Calculations on a H_i center in LiSr2Cu3Se4 (Pmn2_1) with the study of a defect (r2SCAN+rVV10, against HSE06's band edges) yield a defect's formation energy in mid-gap, under the growth that favours it of 1.85 eV and a formation energy of interstitial H⁺ at the valence-band top of 1.41 eV.
Calculations on RbLuSe2 (R-3m) with r2SCAN+rVV10 yield a density of 6.01 g/cm³, an energy above competing phases of -187 meV/atom and a cohesive energy of 4.68 eV/atom.
With PBE-D4, we obtain for Cu on Al in CHA-type silica with 0 Ge a binding of CO2 of 40.4 kJ/mol, a density of 1.60 g/cm³ and a largest sphere that passes of 3.2 Å.
Calculations on NpPd2Si2 (I4/mmm) with DFT-r2SCAN yield a volume of 17.4 Å³ per atom.
With r2SCAN+rVV10, we obtain for Tl2BrF (I4/mcm) a net moment of 0.00 μB per atom.
With DFT-r2SCAN, we obtain for KGaGeTe4 (I-4) a volume of 37.9 Å³ per atom.
With DFT-r2SCAN, we obtain for the Li3Te2 (001) surface (P4/nmm) a surface energy of 0.24 J/m².
Calculations on BaSrScAlPo5 (Pnma) with r2SCAN+rVV10 yield a volume of 35.5 Å³ per atom.
Calculations on DyCoSi3 (I4mm) with DFT-r2SCAN yield a density of 6.60 g/cm³, an energy above competing phases of -4 meV/atom and a states at Fermi level of 0.29 per eV per atom.
With DFT-r2SCAN, we obtain for ThCr2Si2-type PrCo2Si2 (remark: 4f moments left out) a largest atomic moment of 0.75 μB, a magnetisation of 0.00 T, a size of the spin polarisation at Fermi level of 0.0 % and a lead of parallel spins over the best other order of -22 meV per magnetic atom.
With DFT-r2SCAN, we obtain for LiAl2PN4 (I-42m) a calculated least direct gap of 4.42 eV.
With PET-MAD, we obtain for the LaNiGe2 (131) surface (Cmcm) a transition-state energy for splitting H2 by a learned potential, which relaxed the structures of -0.28 eV, an adsorption energy of whole H2 by a learned potential, which relaxed the structures of -0.47 eV and an energy of H2's fragments side by side by a learned potential, which relaxed the structures of -0.55 eV.
Calculations on MoS2: monolayer MoS2 with 1 Cl, 1 N and 1 H added, and 1 S removed, structure 913f02 with DFT-r2SCAN yield an energy from the start of -1.64 eV.
Calculations on Tl2EuTe2 (P-3m1) with DFT-r2SCAN yield a volume of 37.8 Å³ per atom.
With DFT-r2SCAN, we obtain for Th7As4O8 (P2/m) an energy of formation of -3.07 eV per atom.
With r2SCAN+rVV10, we obtain for thorium nitride bromide (ThNBr) (P4/nmm) a net moment of 0.00 μB per atom.